With PBEsol on rescaled r2SCAN geometries, we obtain for the point defect O_i in HfB2 (space group P6/mmm, hexagonal) (P_H2O = P_H2 = 1 bar, solid solution only, compounds not considered) (remark: not checked against measurements) a log10 of the solubility in O atoms per host atom (100 °C) of -61.1, a log10 of the solubility in O atoms per host atom (400 °C) of -35.0 and a log10 of the solubility in O atoms per host atom (800 °C) of -22.7.

With r2SCAN+rVV10 on rescaled r2SCAN geometries, we obtain for the point defect O_i in VC (space group Fm-3m, cubic) (O on the C site with the host atom pushed off it, p(O2) = 1 bar, assuming no compound formation) (remark: not checked against measurements; run without spin, though r2SCAN would give the crystal moments) a log10 of the solubility in O atoms per host atom (100 °C) of -6.4, a log10 of the solubility in O atoms per host atom (400 °C) of -5.2 and a log10 of the solubility in O atoms per host atom (800 °C) of -4.6.